First-principles data

Calculations on chromium nitride (I4/mmm) with LDA (VWN) yield an average DOS within approximately ±0.2 eV of the Fermi level of 0.614 states/eV per atom and a mean Fermi velocity ⟨v_F⟩ of 3.251 10⁵ m/s. Calculations on Hg2 Mg1 O4 Pb1 (Pmmm) (pressure: 3 GPa) with PET-MAD-S 1.6 (machine-learned potential) yield a V/N of 13.7 Å³ per atom. Calculations on Nb1 O8 Ru2 Ti1 (Cmmm) with r2SCAN meta-GGA yield a crystal density of 5.978 g/cc, an avg. NN distance r_NN of 1.974 Å, a unit cell dimension a of 6.585 Å, a lattice parameter b of 6.598 Å, a unit-cell parameter c of 6.022 Å and an avg. NN distance at the Ru site (6 neighbors) of 2.007 Å. Calculations on C2 Nb1 Si1 (P3m1) with PET-OMAD-S (machine-learned potential) yield a softest optical mode frequency at q = 0 (negative if unstable) of 52.60 1/cm. Calculations on Fe5 Mn1 O8 (F-43m) with SevenNet-l3i5 (machine-learned potential) yield a V/N of 11.5 Å³ per atom. With PBE+U, we obtain for F6 K1 Ni1 Tl2 (C2/m) a V/N of 18.4 Å³ per atom. Calculations on C5 Ta4 (I4/m) (-2% biaxial strain parallel to (001)) with DFT (PBE) yield an average DOS within approximately ±0.2 eV of the Fermi level of 0.386 states/eV per atom, an energy relative to the unstrained structure of 17.98 meV/atom and an avg. in-plane stress (+ = tension) of -12.45 GPa. Calculations on Sr2CuO2I2 (I4/mmm) (-1.6% uniaxial strain along [110]) with PBE+D3(BJ) (remark: doubtful) yield an average DOS within approximately ±0.2 eV of the Fermi level of 0.142 states/eV per atom.